Crystal, System, Functional, Shortest N(adsorbate)-Ru(surface) bond length [Å]
atomic N adsorbed on bare Ru(10-10), coverage 1.09 per nm², r²SCAN+rVV10, 1.91